formula; symmetry; theory; total magnetic moment per atom [μ_B/atom]
MnPd9Al2; P4/mmm; DFT-r2SCAN; 0.4
orthorhombic barium indium nitride (Ba4InN); Cmcm, orthorhombic; r2SCAN+rVV10; 0.0
monoclinic copper nickel chloride (Cu3NiCl8); C2/m, monoclinic; r2SCAN+U+rVV10; 0.0
trigonal SrFeTeO6; P-31c, trigonal; r2SCAN+U; 0.4
orthorhombic potassium silver uranium selenide (KAgUSe3); Cmcm, orthorhombic; r2SCAN+rVV10; 0.3
cubic potassium lanthanum plutonium oxide (K2LaPuO6); Fm-3m, cubic; r2SCAN+U; 0.0
monoclinic sodium nickel titanium sulfide (Na2Ni2TiS4); C2/m, monoclinic; DFT-r2SCAN; 0.2
C14H14Cl2CuN2O2; P-1; r2SCAN+rVV10; 0.0
orthorhombic intermetallic Zr4V4Ni3Ru; Amm2, orthorhombic; DFT-r2SCAN; 0.3
rhombohedral silver plutonium chloride (Ag3PuCl6); R-3, rhombohedral; r2SCAN+U; 0.5
hexagonal intermetallic Ti2Pd2InGa; P-6m2, hexagonal; DFT-r2SCAN; 0.0
monoclinic cesium uranium neptunium selenide (Cs3UNp2Se6); C2/m, monoclinic; r2SCAN+rVV10; 0.9
PbNi(SeO3)2; Cmc21; r2SCAN+U; 0.0
cubic potassium neptunium tantalum oxide (K2NpTaO6); Fm-3m, cubic; r2SCAN+U; 0.0
triclinic strontium calcium copper fluoride (SrCa2CuF8); P-1, triclinic; DFT-r2SCAN; 0.1
hexagonal intermetallic Y10CoAl3; P6_3/mmc, hexagonal; DFT-r2SCAN; 0.1
cubic barium manganese chromium oxide (BaMn3Cr4O12); Im-3, cubic; r2SCAN+U; 1.1
tetragonal intermetallic ZrTi2Co; P4/mmm, tetragonal; DFT-r2SCAN; 0.2
trigonal iron molybdenum chloride (FeMoCl6); P-31c, trigonal; r2SCAN+U+rVV10; 0.0
triclinic KReH2Cl8; P-1, triclinic; r2SCAN+rVV10; 0.0
cubic intermetallic TaVRuGa; F-43m, cubic; DFT-r2SCAN; 0.7
CaMn(PO4)2; P-3; r2SCAN+U; 0.2
AgCrTiS4; I212121; DFT-r2SCAN; 0.0
cubic intermetallic La3Sn; Pm-3m, cubic; DFT-r2SCAN; 0.2
triclinic actinium iron plutonium oxide (Ac2FePuO8); P-1, triclinic; r2SCAN+U; 0.3
tetragonal intermetallic MnFe4Pt15; P4/mmm, tetragonal; DFT-r2SCAN; 0.0
monoclinic thallium rhenium bromide (TlReBr6); C2/c, monoclinic; r2SCAN+rVV10; 0.2
tetragonal Na5Gd4Si4O16F; I-4, tetragonal; DFT-r2SCAN; 0.0
rhombohedral sodium beryllium fluoride (Na3Be2F8); R-3m, rhombohedral; DFT-r2SCAN; 0.1
monoclinic calcium magnesium plutonium nitride (Ca2Mg2PuN4); C2/m, monoclinic; DFT-r2SCAN; 0.0
Tl3AgU2Se6; C2/m; r2SCAN+rVV10; 0.3
monoclinic zinc manganese oxide (Zn4MnO5); Cm, monoclinic; r2SCAN+U; 0.0